DFT results

bilayer with WSTe on top of PtTeSe by HSE06 with r2SCAN's spin-orbit shift (remark: unreliable, as it has next to no gap) -> computed bandgap of PtTeSe 1.13 eV, computed bandgap of WSTe 1.65 eV
bilayer with MoSTe on top of phosphorene by HSE06 with r2SCAN's spin-orbit shift -> computed bandgap of phosphorene 1.55 eV, computed bandgap of MoSTe 1.49 eV
Mo0.25W0.75S2 on In2Se3-oct by HSE06 with r2SCAN's spin-orbit shift -> computed bandgap of In$_2$Se$_3$-oct 1.50 eV, computed bandgap of Mo$_{0.25}$W$_{0.75}$S$_2$ 2.05 eV
GaS on WSe2 by HSE06 with r2SCAN's spin-orbit shift -> computed bandgap of WSe$_2$ 1.72 eV, computed bandgap of GaS 3.30 eV
bilayer with MoTeSe on top of PtSeS by HSE06 with r2SCAN's spin-orbit shift -> computed bandgap of PtSeS 2.11 eV, computed bandgap of MoTeSe 1.59 eV
WS2 on SnSb2Te4 by HSE06 with r2SCAN's spin-orbit shift -> computed bandgap of SnSb$_2$Te$_4$ 0.585 eV, computed bandgap of WS$_2$ 2.04 eV
bilayer with MgI$_2$ on top of MoSi$_2$N$_4$ by HSE06 with r2SCAN's spin-orbit shift -> computed bandgap of MoSi$_2$N$_4$ 2.40 eV, computed bandgap of MgI$_2$ 4.25 eV
CdI2 on Cu2WS4 by HSE06 with r2SCAN's spin-orbit shift -> computed bandgap of Cu$_2$WS$_4$ 2.48 eV, computed bandgap of CdI$_2$ 3.12 eV